Compound & Space group & Functional & Hole conductivity effective mass (directional harmonic mean) [mₑ] \\
\hline
ZnGa2STe3 & P1 & MS-B86bl & 0.301 \\